| formula | system | functional | remark | result |
|---|---|---|---|---|
| m-HfO2(-111) with surface hydroxyls present as bridging OH (2.3 nm⁻²) and terminal OH (2.3 nm⁻²) | reaction RuCp2 → Ru(C5H5)* + C5H5* (RuCp2 = bis(cyclopentadienyl)ruthenium), 1.31 nm² cell | r²SCAN+rVV10 | not checked against measurements | reaction energy with the products still adsorbed and the surface annealed, referenced to the separated reactants 0.67 eV |
| TiN (100), bare | reaction [C6H6N]* + WOCl4 → Cl* + [C6H6N]WOCl3 at a full inhibitor layer of aniline (bound by aniline → C6H6N* + ½ H2; 4.5 per nm²), 1.78 nm² cell | rev-vdW-DF2//r²SCAN+rVV10 | not checked against measurements; in the adsorbed product the ligand only bridges to the surface; other bonds change too | ΔE, separated reactants → adsorbed products 0.03 eV |
| a-SiO2 (4.1 OH/nm²) | reaction Co(CO)3(NO) → Co(CO)2(NO)* + CO at a full inhibitor layer of (dimethylamino)trimethylsilane (bound by SiMe3(NMe2) + H* → SiC3H9* + C2H7N; 2.8 per nm²), less one molecule per cell,, 1.45 nm² cell | optB88-vdW//r²SCAN+rVV10 | not checked against measurements; one patch of a glass that a learned potential made; the slab has a lower form | ΔE, separated reactants → adsorbed products 0.63 eV; reaction energy from the separated reactants to the separated products 0.78 eV |